crystal & space group & theory & result \\
\hline
Al$_{3}$InPt$_{4}$Y$_{2}$ & P$\bar{4}$m2 & r2SCAN meta-GGA & Y 4d electron count per atom (filled states) 1.9; normalized first moment of the occupied Y 4d projected density of states about E$_{F}$ -2.69 eV; Pt 5d electron count per atom (filled states) 9.0; normalized first moment of the occupied Pt 5d projected density of states about E$_{F}$ -3.91 eV; In 5s electron count per atom (filled states) 1.0; normalized first moment of the occupied In 5s projected density of states about E$_{F}$ -6.53 eV \\
IrY$_{8}$ & P$\bar{6}$2m & r2SCAN meta-GGA & total spin mag. moment incl. SO coupling 1.71 μB per formula unit \\
Ba8PdAu2N & Cmmm & r2SCAN meta-GGA & real dielectric function ε$_{1}$(633 nm) -2.9; Im(ε) at 633 nm 7.5 \\
silver gallium diselenide & Pmn2$_{1}$ & r²SCAN+rVV10 & ⟨V$_{Bader}$⟩(Ag) 23.1 Å³; ⟨V$_{Bader}$⟩(Ga) 15.3 Å³; ⟨V$_{Bader}$⟩(Se) 30.3 Å³ \\